According to r²SCAN, the (041) surface of HoPdGa2 (Cmcm) has a surface energy σ of 1.39 J/m2.
At the r²SCAN level, the Na₃BaMo₄O₁₂(301) surface (No. 204) shows a surface energy σ of 1.22 J/m2.